DFT results

Crystal & System & Functional & Remark & IR band intensity per simulation cell (electric field along the surface normal) [km/mol] \\
\hline
α-cristobalite SiO2(101) with 2.4 OSiMe3 and 2.4 OH per nm² & band of the C-H stretch of CH3 bonded to Si (one mode per cell) at the reacting site after the step O-H* + HfCl4 → O-HfCl3* + HCl, 1.6 nm² cell & PBEsol & not checked against measurements; one of several forms of this termination; the product may have lower forms & 0.7 \\